Calculated properties

beta-trisilicon tetranitride (space group #176), substitutional Cr impurity at the Si site, charge 0, spin 1, about Cs symmetry, nucleus: Cr with 4 N at 1.79 to 1.84 Å, part of the defect and with the most spin
functional: PBEsol on HSE06 geometries
remark: not checked against measurements
eQV_zz/h at the ⁵³Cr nucleus: 7.92 MHz

bare m-HfO2(001) surface, etch step SOCl2(g) → Cl (on 2 Hf) + SOCl (on 2 Hf and 1 O) (SOCl2 breaking its S-Cl bond), A = 1.06 nm² per surface cell
functional: RPBE//r2SCAN+rVV10
remark: not checked against measurements; the surface is metastable, as it has a lower form
adsorption energy of the unreacted molecule (negative = exothermic): -0.05 eV
ΔE from the separated reactants to the product: -1.28 eV